Computed values

Crystal & Case & Theory & Remark & Result \\
\hline
bare amorphous Al2O3 & etch step *AlF2 + HF(g) → *AlF2-F + H (on 1 O), where F is shared with Al (HF splitting its H-F bond; once the site has reacted with 2 HF), at a site with one Al that starts bonded to F at 1.67, F at 1.75, O at 1.87, O at 1.89 and O at 1.94 Å, 1.11 nm² cell & rev-vdW-DF2//r²SCAN+rVV10 & not checked against measurements; a barrierless path may exist; a higher saddle may lie on the way; one patch of a glass that a learned potential made; other bonds change too; the molecule first splits at other atoms; the product isn't quite the equation's; the saddle covers only a later part of the step; the saddle covers only part of the step & ΔE‡_rev (from an intermediate) 0.28 eV \\
Si(100)-(2×1) surface with every surface dimer terminated by one Cl per atom & etch step Cl(g) → Cl (on its neighbour Si), with the surface's Si-Si parted (the first reaction of Cl• near the C-Si back bond of (*Si)2CCl2; once the site has reacted with 1 Cl2; C in place of the reacting Si atom), surface unit cell of 1.18 nm² & HSE06-D3(BJ)//r²SCAN+rVV10 & this method missed its lab check on barriers; a lower path may exist; another bond may react more easily; includes the strain of a crowded layer; its electronic state is in doubt; semilocal DFT tends to lower or remove radicals' barriers; the etchant has already bound at the start; the path was followed in a higher electronic state; the saddle covers only part of the step; the saddle may be that of another motion & reverse barrier 1.45 eV \\
near-interface dangling-bond defect on a C atom bonded to three Si atoms, in SiO$_2$ on the polar (0001)/(000-1) surfaces of 4H-SiC & 0.8 Å into the 4H-SiC from interface 2, the C face, (000-1), of 4H-SiC against SiO2, total charge +1, reaction: C-H → bare C + H in a nearby bond & r²SCAN & one path at one site in one model; the products have a lower arrangement; the same calculation in HSE06 missed its lab check & reverse barrier 0.58 eV \\
β-Si3N4(10-10) with 4.5 NH2 and 4.5 NH per nm² & etch step (*N)SiF3 + H2O(g) → *NH + SiF3(OH)(g) (H2O breaking the last Si-N back bond; once the site has reacted with 2 HF; the site also has a dative bond to *NH2), 1.32 nm² cell & HSE06-D3(BJ)//r²SCAN+rVV10 with a CCSD(T) cluster correction & r2SCAN+rVV10 missed its lab check on barriers; a higher saddle may lie on the way; the by-product is still bonded & backward barrier from the surface-bound products 1.42 eV; ΔE$_{overall}$ (maximum of later-state minus earlier-state energy, incl. desorption) 1.00 eV \\